Formula & Symmetry & Case & Theory & Remark & Result \\
\hline
NbSn3S8 & P-3m1 & - & r2SCAN+SOC & - & density of states within about 0.4 eV of the Fermi level 0.288 states/eV per atom \\
AgCo$_2$Al$_3$ & P4/mmm, no. 123 & - & AM05 & - & density of states within about 0.4 eV of the Fermi level 0.473 states/eV per atom \\
BaVNiSb2 & I-4m2 & - & AM05 & - & density of states within about 0.4 eV of the Fermi level 0.704 states/eV per atom; spin polarisation near the Fermi level 36.48 %; largest spin moment on one atom 1.414 μB \\
Ga3NSb2 & F222 & - & HSE06 & - & density of states within about 0.4 eV of the Fermi level 0.132 states/eV per atom \\
TaTi3S4Se4 & P3m1 & on the lattice of TaMo3S4Se4 & rVV10 & - & density of states within about 0.4 eV of the Fermi level 0.555 states/eV per atom \\
TiIrRhSn & I-4m2, no. 119 & - & MS0 & - & density of states within about 0.4 eV of the Fermi level 0.309 states/eV per atom; energy of mixing from TiRh2Sn and TiIr2Sn in the I4/mmm structure -12.27 meV/atom \\
CaGe & Cmcm, no. 63 & - & r²SCAN & - & density of states within about 0.4 eV of the Fermi level 0.377 states/eV per atom; highest zone-centre vibration of the computed cell 221.3 cm⁻¹ \\
ordered Hf$_{0.75}$Zr$_{0.25}$Se$_{1.5}$Te$_{0.5}$ & P2/m, no. 10 & - & r2SCAN+D3(BJ) & - & density of states within about 0.4 eV of the Fermi level 0.144 states/eV per atom \\
ScInTe2 & C2/m & - & r2SCAN+SOC & - & density of states within about 0.4 eV of the Fermi level 0.338 states/eV per atom \\
TiTa$_2$W$_3$N$_6$ & P3m1, no. 156 & - & HSE06 & - & density of states within about 0.4 eV of the Fermi level 0.283 states/eV per atom \\
HfSc$_3$Ta$_4$Ga$_4$ & I4mm, no. 107 & -3% uniaxial strain along [100] & r²SCAN & - & density of states within about 0.4 eV of the Fermi level 0.658 states/eV per atom; uniaxial stress, positive in tension -8.377 GPa \\
Co$_5$Ge & Amm2, no. 38 & - & HISS & doubtful: the cell isn't fully relaxed & density of states within about 0.4 eV of the Fermi level 0.249 states/eV per atom; spin polarisation near the Fermi level -21.95 %; largest spin moment on one atom 2.014 μB \\
MoAuSe$_4$ & P2/m, no. 10 & - & r²SCAN & - & density of states within about 0.4 eV of the Fermi level 0.469 states/eV per atom; highest zone-centre vibration of the computed cell 259.6 cm⁻¹ \\
ScNi$_6$P$_4$ & P-6m2, no. 187 & - & TPSS & - & density of states within about 0.4 eV of the Fermi level 0.525 states/eV per atom \\
PbWO$_3$ & Pm-3m, no. 221 & - & HSE06 & - & density of states within about 0.4 eV of the Fermi level 0.337 states/eV per atom; highest zone-centre vibration of the computed cell 662.6 cm⁻¹ \\
ordered HfS$_{0.6}$SeTe$_{0.4}$ & P3m1, no. 156 & +1.5% biaxial strain in the (0001) plane & rVV10 & - & density of states within about 0.4 eV of the Fermi level 0.244 states/eV per atom; energy relative to the unstrained cell 3.789 meV/atom; mean in-plane stress, positive in tension 1.651 GPa \\